First-principles data

YRu2P2 [I4/mmm]
functional: r2SCAN
enthalpy of formation: -1.1 eV/atom

BaAlBO3F2 [P63/m]
functional: r2SCAN
enthalpy of formation: -3.5 eV/atom

WRu2B5 [P3m1]
functional: time-dependent LDA
TDDFT principal electron energy-loss peak position: 27.0 eV

MgGeSb2I4 [P3m1]
functional: r2SCAN
conduction-band effective mass: 0.40 m_0

TiO5Se [C2/c]
functional: r²SCAN+rVV10
ω_max(Γ) without LO-TO splitting: 1028 cm-1

NaRbGe2I6 [P1]
functional: r2SCAN
enthalpy of formation: -0.8 eV/atom

SrBa5C12O12N12 [P-1]
functional: r²SCAN+rVV10
mass per unit volume: 3.82 g/cc
decomposition energy (negative if stable): -3 meV per atom
cohesive energy: 6.11 eV/atom

NiScAsH [P3m1]
functional: PBE
magnetization M: 0.0 Bohr magnetons per atom

WHo6O12 [R-3]
functional: r2SCAN
mean linear thermal expansion coefficient at 300 K within the full quasi-harmonic approximation (r2SCAN): 8.5 ppm/K
degree of cancellation of the positive thermal expansivity contribution by negative-γ phonon modes at T = 300 K (r2SCAN meta-GGA): 0.0 %

K2Cd(SeO4)2·2H2O [P-1]
functional: r²SCAN+rVV10
magnetization M: 0.0 Bohr magnetons per atom

PbTeI6 [R3]
functional: r²SCAN with spin-orbit coupling
electronic band gap Eg at the r²SCAN+SOC level: 1.29 eV

CuGeP2 [P-4m2]
functional: PBEsol
Allen–Dynes logarithmic average frequency: 13.9 meV
λ × mean-squared phonon energy: 164 meV²

Mg9Se8I2 [R-3m]
functional: DD-RSH-CAM with spin-orbit coupling
calculated band gap: 2.7 eV

Cd2La2SrH2 [I4/mmm], wavelength: 633, thickness: 10
functional: r²SCAN, for the best-conducting or the mean polarisation
lowest plasmon excitation energy (polarization-averaged or polarized along the best-conducting direction): 8.16 eV

ScOBr [Pmmn]
functional: rev-vdW-DF2
magnetization M: 0.0 Bohr magnetons per atom

MgMnSeS [P4/nmm]
functional: r2SCAN
magnetization M: 0.0 Bohr magnetons per atom

CdZrB2O6 [R-3]
functional: r2SCAN
mass per unit volume: 4.86 g/cc
decomposition energy (negative if stable): -4 meV per atom
cohesive energy: 6.33 eV/atom

MoScC2 [R3m]
functional: r2SCAN
enthalpy of formation: -0.3 eV/atom

Na2N2O5 [C2]
functional: r2SCAN
maximum thickness-extensional electromechanical coupling k_t²: 7.5 %
largest e33 over all crystal orientations: 0.46 C m⁻²

Ni3CdInS2 [R-3m]
functional: r2SCAN
mass per unit volume: 6.88 g/cc
decomposition energy (negative if stable): 18 meV per atom
cohesive energy: 3.79 eV/atom
Fermi-level density of states: 0.40 per eV per atom

ZnPtTeO6 [P312]
functional: HSE06 with spin-orbit coupling
CB-edge spin splitting Δc from HSE06: 0.000 meV
energy gap Eg from the HSE06 hybrid functional with spin–orbit interaction: 3.23 eV
spin splitting at the top of the valence band with the HSE06 hybrid functional: 7 meV
HSE06 Rashba coefficient αR at the CBM: 0.01 eV Å
Eg^dir − Eg (HSE06+SOC): 0.45 eV
HSE06 VBM valley splitting: 7 meV

CeNF [R-3m]
functional: the Bethe-Salpeter equation (on r²SCAN's bands)
lowest singlet exciton binding energy from the Bethe–Salpeter equation: 0.432 eV
first bright exciton energy above S1: 150 meV
energy of the lowest singlet exciton relative to the lowest triplet: 42.9 meV

NaBa3Bi4O12 [Im-3m]
functional: r2SCAN
mass per unit volume: 7.55 g/cc
decomposition energy (negative if stable): 28 meV per atom
cohesive energy: 4.31 eV/atom
Fermi-level density of states: 0.10 per eV per atom

SnC2O4 [C2/c]
functional: r²SCAN+rVV10
mass per unit volume: 3.68 g/cc
decomposition energy (negative if stable): 170 meV per atom
cohesive energy: 5.59 eV/atom